In_5 cluster on Mo(110) with a 1/2 ML (2×1) O overlayer in threefold hollows, lowest form found, unreacted with the surface by PBEsol (remark: the same calculation in r2SCAN+rVV10 missed its lab check; a larger cell may hold a lower, longer shape) → binding energy per atom relative to isolated adatoms (positive = bound) 0.06 eV, E$_{detach}$ (one atom to an isolated adatom) 0.10 eV, mean adsorption energy per atom relative to free atoms (positive = exothermic) 2.79 eV, energy cost of dividing into two surface-bound clusters with 3 and 2 atoms -0.16 eV
Au_n cluster (n = 2) on silylated α-cristobalite SiO$_{2}$(101) (OSiMe3 coverage 2.4 nm⁻², OH coverage 2.4 nm⁻²), lowest form found, unreacted with the surface by HSE06+D3(BJ)//r2SCAN+rVV10 (remark: the same calculation in r2SCAN+rVV10 missed its lab check; may include a change of the surface itself; an atom lies within the surface) → binding energy per atom relative to isolated adatoms (positive = bound) 1.31 eV, E$_{detach}$ (one atom to an isolated adatom) 2.63 eV, mean adsorption energy per atom relative to free atoms (positive = exothermic) 1.83 eV
Bi_2 cluster on the clean GaAs(110) surface, lowest form found, unreacted with the surface by r2SCAN+rVV10 (remark: this method missed its lab check) → binding energy per atom relative to isolated adatoms (positive = bound) 0.31 eV, E$_{detach}$ (one atom to an isolated adatom) 0.62 eV, mean adsorption energy per atom relative to free atoms (positive = exothermic) 2.08 eV
In_5 on clean Ge(100)-p(2×2) with buckled dimers, lowest form found, unreacted with the surface by PBEsol (remark: the same calculation in r2SCAN+rVV10 missed its lab check; a cluster changed between flat and heaped in this method; the flat form isn't level) → binding energy per atom relative to isolated adatoms (positive = bound) 0.28 eV, mean adsorption energy per atom relative to free atoms (positive = exothermic) 2.87 eV, energy cost of dividing into two surface-bound clusters with 3 and 2 atoms 0.25 eV
Mg5 cluster on Ti(0001), lowest form found, unreacted with the surface by r2SCAN+rVV10 (remark: this method missed its lab check; a larger cell may hold a lower, longer shape; the slab's magnetism may be an artefact) → binding energy per atom relative to isolated adatoms (positive = bound) -0.08 eV, E$_{detach}$ (one atom to an isolated adatom) -0.06 eV, E/atom above the bulk metal -0.25 eV, mean adsorption energy per atom relative to free atoms (positive = exothermic) 2.06 eV
a 5-atom Bi cluster on Ru(0001), with a full layer of H in fcc hollows, lowest form found, unreacted with the surface by RPBE (remark: the same calculation in r2SCAN+rVV10 missed its lab check; includes the adatoms' reaction with the surface's H; a larger cell may hold a lower, longer shape) → binding energy per atom relative to isolated adatoms (positive = bound) -0.34 eV, E$_{detach}$ (one atom to an isolated adatom) -0.96 eV
Ag cluster of 2 atoms on β-Si$_{3}$N$_{4}$(10$\bar{1}$0) carrying 4.5 NH$_{2}$/nm² and 4.5 NH/nm², lowest form found, unreacted with the surface by HSE06+D3(BJ)//r2SCAN+rVV10 (remark: the same calculation in r2SCAN+rVV10 missed its lab check; may include a change of the surface itself) → binding energy per atom relative to isolated adatoms (positive = bound) 1.06 eV, E$_{detach}$ (one atom to an isolated adatom) 2.12 eV, mean adsorption energy per atom relative to free atoms (positive = exothermic) 1.66 eV
Sn_3 on F-terminated TiN(111), F filling every site of the next N layer, lowest form found, unreacted with the surface by PBEsol (remark: the same calculation in r2SCAN+rVV10 missed its lab check; rests on an intact structure that is metastable against reacting with the surface; an idealized termination) → binding energy per atom relative to isolated adatoms (positive = bound) 1.79 eV, E$_{detach}$ (one atom to an isolated adatom) 3.02 eV
Zn_5 cluster on the clean GaN(10$\bar{1}$0) surface, lowest form found, unreacted with the surface by PBEsol (remark: the same calculation in r2SCAN+rVV10 missed its lab check) → binding energy per atom relative to isolated adatoms (positive = bound) 0.28 eV, E$_{detach}$ (one atom to an isolated adatom) 0.73 eV, E/atom above the bulk metal 0.28 eV, mean adsorption energy per atom relative to free atoms (positive = exothermic) 1.30 eV, energy cost of dividing into two surface-bound clusters with 3 and 2 atoms 1.18 eV
Bi6 cluster on Ir(111), lowest form found, unreacted with the surface by PBEsol (remark: the same calculation in r2SCAN+rVV10 missed its lab check; a much lower form may have been missed; a larger cell may hold a lower, longer shape) → binding energy per atom relative to isolated adatoms (positive = bound) -0.23 eV, E$_{detach}$ (one atom to an isolated adatom) -0.54 eV, mean adsorption energy per atom relative to free atoms (positive = exothermic) 4.38 eV, energy cost of dividing into two surface-bound clusters with 4 and 2 atoms -0.75 eV, energy cost of dividing into two surface-bound clusters with 3 and 3 atoms -0.83 eV
a 6-atom Bi cluster on monolayer MoSe2, lowest form found, unreacted with the surface by HSE06+D3(BJ)//r2SCAN+rVV10 (remark: the same calculation in r2SCAN+rVV10 missed its lab check) → binding energy per atom relative to isolated adatoms (positive = bound) 1.80 eV, mean adsorption energy per atom relative to free atoms (positive = exothermic) 2.39 eV, energy cost of dividing into two surface-bound clusters with 4 and 2 atoms 1.49 eV
a 3-atom Fe cluster on a free monolayer of MoS2, with one top S in 16 missing, lowest form found, unreacted with the surface by r2SCAN+rVV10 (remark: this method missed its lab check; each separated part has a vacancy of its own; rests on an intact structure that is metastable against reacting with the surface) → binding energy per atom relative to isolated adatoms (positive = bound) -0.42 eV, E$_{detach}$ (one atom to an isolated adatom) -0.17 eV
In_4 adsorbed on pristine rutile TiO$_{2}$(110), lowest form found, unreacted with the surface by rev-vdW-DF2 (remark: the same calculation in r2SCAN+rVV10 missed its lab check; a larger cell may hold a lower, longer shape; depends on the slab's thickness) → binding energy per atom relative to isolated adatoms (positive = bound) -0.42 eV, mean adsorption energy per atom relative to free atoms (positive = exothermic) 2.26 eV
Mo_5 on clean Si(100)-p(2×2) with buckled dimers, lowest form found, unreacted with the surface by r2SCAN+rVV10 (remark: this method missed its lab check; an atom lies within the surface; the intact adatom is only metastable; rests on an intact structure that is metastable against reacting with the surface) → binding energy per atom relative to isolated adatoms (positive = bound) 0.58 eV, E$_{detach}$ (one atom to an isolated adatom) 0.34 eV
a 3-atom Bi cluster on bare NiAl(110), lowest form found, unreacted with the surface by r2SCAN+rVV10 (remark: this method missed its lab check) → binding energy per atom relative to isolated adatoms (positive = bound) 0.11 eV, E$_{detach}$ (one atom to an isolated adatom) 0.12 eV, mean adsorption energy per atom relative to free atoms (positive = exothermic) 3.46 eV
Au_3 cluster supported on a MoTe$_{2}$ monolayer, lowest form found, unreacted with the surface by rev-vdW-DF2 (remark: the same calculation in r2SCAN+rVV10 missed its lab check; a cluster changed between flat and heaped in this method; the flat form may be barely stable, or a saddle) → binding energy per atom relative to isolated adatoms (positive = bound) 0.71 eV, E$_{detach}$ (one atom to an isolated adatom) 0.87 eV, E/atom above the bulk metal 1.39 eV, mean adsorption energy per atom relative to free atoms (positive = exothermic) 1.98 eV
In_5 cluster on the clean TiC(100) surface, lowest form found, unreacted with the surface by PBEsol (remark: the same calculation in r2SCAN+rVV10 missed its lab check; a larger cell may hold a lower, longer shape) → binding energy per atom relative to isolated adatoms (positive = bound) 0.46 eV, E$_{detach}$ (one atom to an isolated adatom) 0.63 eV, mean adsorption energy per atom relative to free atoms (positive = exothermic) 2.74 eV, energy cost of dividing into two surface-bound clusters with 3 and 2 atoms 1.35 eV
Ta_6 cluster supported on a WS$_{2}$ monolayer, lowest form found, unreacted with the surface by HSE06+D3(BJ)//r2SCAN+rVV10 (remark: the same calculation in r2SCAN+rVV10 missed its lab check; the intact adatom is only metastable; rests on an intact structure that is metastable against reacting with the surface) → binding energy per atom relative to isolated adatoms (positive = bound) 3.20 eV